We ran r2SCAN-D4//ωB97X-D3(BJ) on the gas-phase ion-pair formation e⁻ + Ga(iPr) → Ga⁺ + iPr⁻ + e⁻ (remark: not checked against measurements) and found that its thermochemical threshold energy at 0 K is 8.60 eV.
We ran r2SCAN+rVV10 on the reaction Si-O + H2O → Si-OH + H-O of one molecule with one Si-O bond in densified SiO2 glass (for cleavage of one 1.62 Å bond selected for a low transition-state energy, where the attacked Si has 4 O neighbors and the departing O has 2 Si neighbors, with an Si–O–Si angle of 138°) (remark: the glass is a bond-switching model) and found that its zero-point correction to the energy of the molecule beside the bond before it reacts (relative to the free gas and the empty glass) is 0.14 eV, its zero-point correction to the transition-state energy (relative to the free gas and the empty glass) is 0.01 eV and its zero-point correction to the reaction energy (from the free gas and the empty glass) is 0.12 eV.
When electron-induced heterolytic cleavage of gas-phase BI into the B cation and the I anion is calculated with CCSD(T)//ωB97X-D3(BJ) (remark: not checked against measurements), the thermochemical threshold energy at 0 K is 8.65 eV.
When an O atom (in C2H3O2; bonded to C, and to Hf of the surface; one of 2 alike) of reacted acetic acid (split into C2H3O2 (on Hf) and H (on O)) on hydroxylated monoclinic HfO2(-111), with 2.3 terminal OH and 2.3 bridging OH per nm² (coverage 0.76 per nm²) is calculated with r2SCAN ΔSCF on r2SCAN+rVV10 geometries (remark: not checked against measurements; other products may be lower), the core-level O 1s binding-energy shift (relative to O bonded to C in gaseous AcOH) is -0.96 eV, the initial-state part of the O 1s shift (relative to O bonded to C in gaseous AcOH) is 0.88 eV and the final-state (screening) part of the O 1s shift (relative to O bonded to C in gaseous AcOH) is -1.84 eV.
When the reaction Ta(NMe2)5 → Ta(NMe2)4* + NMe2* (Ta(NMe2)5 = pentakis(dimethylamido)tantalum) on bare (100) face of TiN (simulation cell cross-section 1.16 nm²) is calculated with optB88-vdW//r2SCAN+rVV10 (remark: not checked against measurements), the reaction energy (from the separated reactants to the adsorbed products, with the surface annealed) is -1.63 eV.
We ran HSE06 on r2SCAN geometries on an In atom (bonded to 6 O at 2.07 to 2.37 Å) in amorphous InGaZnO4 (a-InGaZnO4) (pristine, quenched model 4) (remark: such values missed their lab check, which had only other elements; a learned potential made the glass) and found that its quadrupole coupling C_Q of ¹¹⁵In is -113 MHz.
We ran transition-state theory on rev-vdW-DF2//r2SCAN+rVV10 on the reaction O-H* + Hf(NMe2)4 → O-Hf(NMe2)3* + HNMe2 (Hf(NMe2)4 = tetrakis(dimethylamido)hafnium) at a full inhibitor layer of acetylacetone (enol) (bound by Hacac + OH* → C5H7O2* + H2O; 2.0 per nm²) on amorphous TiO2 with 4.1×10¹⁴ OH/cm² (1.46 nm² supercell, gas pressure 10 Pa) (remark: not checked against measurements; one patch of a glass that a learned potential made; with estimated vibrations) and found that its Arrhenius activation energy of the reaction from the adsorbed state (250 °C) is 0.66 eV, its log10 of the rate constant of the reaction from the adsorbed state in s⁻¹ (250 °C) is 6.7, its log10 of the reverse rate constant in s⁻¹ (250 °C) is 0.4 and its log10 of the reaction probability per collision (250 °C) is -9.8.
We ran HSE06 on r2SCAN geometries on a Ga atom (bonded to 4 O; to 5 O without the defect; 2.17 Å from the defect) at an O vacancy holding one H (charge +1; as H on metal; the missing O was bonded to 1 In and 2 Ga; nearest metals Ga at 1.8 Å, In at 1.9 Å, Ga at 2.2 Å, Ga at 3.6 Å and Ga at 3.7 Å) in a-InGaZnO (In:Ga:Zn = 1:2:1) (remark: such values missed their lab check; a learned potential made the glass; includes a lasting rearrangement of the glass) and found that its quadrupole coupling C_Q of ⁷¹Ga is -15.1 MHz.
We ran BEEF-vdW on rescaled rev-vdW-DF2 geometries on a single Ag dopant replacing a host atom 4.6 Å under the Pt(111) surface (remark: the same calculation in rev-vdW-DF2 missed its lab check on pure metals) and found that its substitution energy (Ag taken from solid Ag, Pt returned to solid Pt) is 0.12 eV.
When the reaction C6H6N* + NH3 → aniline + NH2* at a full inhibitor layer of aniline (bound by aniline → C6H6N* + ½ H2; 2.0 per nm²) on bare (110) face of tungsten (1.48 nm² supercell, gas pressure 10 Pa) is calculated with transition-state theory on optB88-vdW//r2SCAN+rVV10 (remark: r2SCAN+rVV10 missed its lab check on layers' densities and losses; a higher saddle may lie on the way; the reference surface relaxed to a lower form), the Arrhenius activation energy of the reaction from the adsorbed state (250 °C) is 0.54 eV, the log10 of the rate constant of the reaction from the adsorbed state in s⁻¹ (250 °C) is 6.8, the log10 of the reverse rate constant in s⁻¹ (250 °C) is 12.7 and the log10 of the reaction probability per collision (250 °C) is -10.9.
We ran HSE06 ΔSCF on r2SCAN+rVV10 geometries on a surface O atom (bonded to H and 2 Al, and to Zr of the adsorbate; donating 2 H bonds to O; level with the adsorbate-free surface's top heavy atom; one of 3 alike) beside intact adsorbed ZrI4 on hydroxylated α-Al2O3(0001) (15.3 bridging OH/nm²) (coverage = 0.73/nm2) (remark: its lab check passed, but had no case like this) and found that its core-level O 1s binding energy (from the vacuum level of the adsorbate-free surface, calibrated to one measured line) is 536.02 eV and its core-level O 1s binding-energy shift (relative to the substrate's own line) is 1.86 eV.
When gaseous In(OiPr)3⁻ (doublet, anion of: triisopropoxoindium) is calculated with ωB97X-D3(BJ), the In-O distance (center to ligand) is 2.084 Å, the smallest O-In-O angle is 105 degrees and the largest O-In-O angle is 106 degrees.
We ran detailed balance with unit sticking on optB88-vdW//rev-vdW-DF2 on CO on the Al/Ni-terminated (110) surface of NiAl (remark: the same calculation in rev-vdW-DF2 missed its lab check on binding energies) and found that its log10 of the desorption rate constant in s⁻¹ (200 °C) is 3.2, its log10 of the desorption rate constant in s⁻¹ (300 °C) is 5.3 and its log10 of the desorption rate constant in s⁻¹ (400 °C) is 6.8.
We ran r2SCAN-D4//ωB97X-D3(BJ) on the exchange reaction SiF4(g) + AlH(CH3)2(g) → SiHF3(g) + Al(CH3)2F(g) (remark: not checked against measurements) and found that its transition-state enthalpy at 298 K (relative to the separated reactants, singlet path, step 1 of 2) is -21.0 kJ/mol.
When the reaction O-H* + SiMe3(NMe2) → O-SiMe3* + HNMe2 (first ligand exchange) on hydroxylated bixbyite In2O3(111), with 3.4 bridging OH per nm² (1.78 nm² cell) is calculated with rev-vdW-DF2//r2SCAN+rVV10 (remark: r2SCAN+rVV10 missed its lab check on barriers; a lower path may exist; the saddle may be that of another motion), the activation barrier (from the adsorbed state) is 0.78 eV, the transition-state energy (relative to the separated reactants) is -0.10 eV, the reverse barrier (from the adsorbed products) is 0.59 eV and the overall barrier (largest rise from any state to a later one, desorption included) is 0.78 eV.
When a 6-atom Ta cluster on Cu(100) (lowest form found, unreacted with the surface) is calculated with DFT (PBEsol) (remark: the same calculation in r2SCAN+rVV10 missed its lab check; a larger cell may hold a lower, longer shape; rests on an intact structure that is metastable against reacting with the surface), the binding energy per atom against isolated adatoms (positive if bound) is 2.00 eV, the energy to detach one atom as an isolated adatom is 2.37 eV, the energy per atom relative to the bulk metal is 1.68 eV, the binding energy per atom against free atoms (positive if bound) is 7.25 eV, the energy to split into adsorbed clusters of 4 and 2 atoms is 2.28 eV and the energy to split into adsorbed clusters of 3 and 3 atoms is 2.61 eV.
We ran harmonic transition-state theory on optB88-vdW//rev-vdW-DF2 on the Mo(110) surface reaction step Al(CH3)2(s) + MoOF4(s) → Al(CH3)2F(s) + MoOF3(s), with (s) denoting an adsorbed surface species (remark: the same calculation in rev-vdW-DF2 missed its lab check on barriers; a pose with a barely broken bond is lower; only an estimate, as no saddle converged) and found that its log10 of the backward rate constant in s⁻¹ (300 °C, per site at unit coverages) is 3.2.
We ran ωB97M-V//ωB97X-D3(BJ) on gaseous FeS (name: iron monosulfide) (remark: a ground state's spin is unsure) and found that its change in the cation's energy on relaxing from the neutral's geometry is 0.00 eV and its change in the anion's energy on relaxing from the neutral's geometry is -0.13 eV.
When the barium nickel silicide BaNi2Si2 (Cmcm) (r²SCAN geometry, b < a < c setting) is calculated with LAK, the product ρλ of resistivity and mean free path (constant mean free path, along a) is 28.0 ×10⁻¹⁶ Ω m², the product ρλ of resistivity and mean free path (constant mean free path, along b) is 24.1 ×10⁻¹⁶ Ω m², the product ρλ of resistivity and mean free path (constant mean free path, along c) is 23.8 ×10⁻¹⁶ Ω m² and the product ρλ of resistivity and mean free path (constant mean free path, from the conductivity's mean over directions) is 25.2 ×10⁻¹⁶ Ω m².
When an O atom (bonded to 3 In and 1 Zn; 3.03 Å from the defect) at an O vacancy holding one H (charge +1; as H on metal; the missing O was bonded to 2 In, 1 Ga and 1 Zn; nearest metals Ga at 1.9 Å, In at 2.4 Å, In at 2.5 Å, Zn at 2.6 Å and In at 3.4 Å) in a-InGaZnO (In:Ga:Zn = 3:1:1) is calculated with LAK on r2SCAN geometries (remark: such values missed their lab check; a learned potential made the glass), the quadrupole coupling C_Q of ¹⁷O is -2.27 MHz.
We ran rev-vdW-DF2//r2SCAN+rVV10 on the reaction H* + H* → H2(g) (recombinative desorption) at the two atoms of one dimer (Si-H and Si-H) on H-covered Si0.75Ge0.25(001)-2×1, strained to the lattice of Si (−1.0%) (2.36 nm² cell) (remark: not checked against measurements; one random arrangement of the alloy) and found that its reaction energy (to the separated products) is 1.91 eV, its reaction energy (to the adsorbed products, before desorption) is 1.85 eV and its desorption energy of the gaseous product is 0.06 eV.
We ran r2SCAN on HSE06 geometries on an oxygen vacancy defect in hafnon (hafnium orthosilicate) (charge -1, spin 1/2, about Cs symmetry, nucleus: Si with 3 O at 1.69 Å, 2.91 Å from the atom with the most spin) (remark: this charge is never the stable one; the isotropic part lacks core polarization) and found that its isotropic ²⁹Si hyperfine coupling a is -2.41 MHz and its axial ²⁹Si hyperfine coupling b (A∥ = a + 2b) is -8.21 MHz.
We ran HISS on near-interface regular oxygen atom, a-Al2O3 on a-InGaZnO4 (1.4 Å into the amorphous Al2O3 from interface 2, total charge +1, reaction: among the atoms of O-H, a step that breaks In-O, In-O, In-O, Zn-O, O-Al, O-H, Al-O and Al-O and forms In-O, In-O, In-O, O-Al, O-Al and O-H) (remark: one path at one site in one model; may include a change elsewhere in the stack; the products have a lower arrangement; not checked against measurements) and found that its reaction energy (final less initial state) is 0.94 eV.
When intermetallic La3Ir2 (R-3) (relaxed using the r2SCAN functional) is calculated with HSE06 + Boltzmann transport with a constant mean free path (remark: the same calculation in r2SCAN missed its lab check; the structure isn't fully relaxed), the ordinary weak-field Hall coefficient at 295 K (negative if electron-like) (field along a) is -4.45 ×10⁻¹⁰ m³/C, the ordinary weak-field Hall coefficient at 295 K (negative if electron-like) (field along c) is -10.9 ×10⁻¹⁰ m³/C and the ordinary weak-field Hall coefficient at 295 K (negative if electron-like) (averaged over directions) is -6.58 ×10⁻¹⁰ m³/C.
When lithium in an interstitial position in boron nitride (F-43m) (q = +1, no scattering by free electrons or holes) is calculated with PBEsol (partly with r2SCAN force constants) + T-matrix and Boltzmann transport (remark: the same calculation in r2SCAN missed its lab check on dopants that give free carriers; the defect's scattering is probably a little low), the threshold defect concentration (lowering the lattice thermal conductivity at 300 K by 10%) is 2.7e+19 cm⁻³ and the threshold defect concentration (lowering the lattice thermal conductivity at 300 K by 50%) is 4.9e+20 cm⁻³.
When a surface Ir atom (bonded to 9 Ir, and to Al of the adsorbate; level with the adsorbate-free surface's top heavy atom) beside intact adsorbed AlMe2(OiPr) on adsorbate-free Ir (111) facet (coverage = 0.98/nm2) is calculated with PBEsol ΔSCF on r2SCAN+rVV10 geometries (remark: its lab check passed, but had no case like this; partly dissociated, with a bond stretched by over 18%), the core-level Ir 4f7/2 binding energy (from the Fermi level, calibrated to one measured line) is 60.29 eV and the core-level Ir 4f7/2 binding-energy shift (relative to the substrate's own line) is -0.51 eV.
When gaseous GeH(SiH3) (name: hydrido(silyl)germanium) is calculated with ωB97M-V without VV10//ωB97X-D3(BJ) (remark: not checked against measurements), the mean static electronic polarizability is 10.4 Å³.
We ran PBE0-D3(BJ)//ωB97X-D3(BJ) on the EI fragmentation pathway FeO + e⁻ → Fe⁺ + O + 2e⁻ (gas phase) (remark: not checked against measurements; the double hybrid and the other functionals disagree; a ground state's spin is unsure) and found that its thermochemical threshold energy at 0 K is 11.79 eV.
When ruthenium in an interstitial position in niobium mononitride (P-6m2) is calculated with DFT (r2SCAN), the Bader charge of Ru is -0.42 e, the magnetic moment of Ru is 0.0 μB, the relaxation volume is 22.8 Å³, the shortest Ru-N distance is 1.91 Å and the shortest Ru-Nb distance is 2.29 Å.
When the reaction GeH3CH3(g) → GeH2CH3* + H* (dissociative adsorption) at neighbouring atoms of two dimers in one row (bare Si and bare Si) on clean Si(001)-2×1 (2.36 nm² cell) is calculated with rev-vdW-DF2//r2SCAN+rVV10 (remark: not checked against measurements; other bonds change too; the product isn't quite the equation's), the reaction energy (from the separated reactants to the product) is -1.82 eV.
We ran rev-vdW-DF2//r2SCAN+rVV10 on the reaction NH2* + OctPO3H2 → C8H18O3P* + NH3 (OctPO3H2 = octylphosphonic acid) on a-Si3N4 with 4.3 NH2/nm² and 4.3 NH/nm² (simulation cell cross-section 2.33 nm²) (remark: not checked against measurements; its edge-sharing tetrahedra may be unusually reactive; one patch of a glass that a learned potential made; other bonds change too; the slab has a lower form) and found that its reaction energy (from the separated reactants to the adsorbed products) is -1.93 eV, its reaction energy (from the separated reactants to the separated products) is -1.15 eV and its desorption energy of the gaseous product is 0.77 eV.
When the reaction Ge-O + HF → Ge-F + H-O of one molecule with one Ge-O bond in amorphous GeO2 (at one 1.76 Å bond picked for a low transition state, with the attacked Ge bonded to 4 O, and the leaving O to 2 Ge at an angle of 110° to the bond) is calculated with r2SCAN+rVV10 (remark: not checked against measurements; a learned potential made the glass; other bonds change too), the energy of the molecule beside the bond before it reacts (relative to the free gas and the empty glass) is -0.71 eV.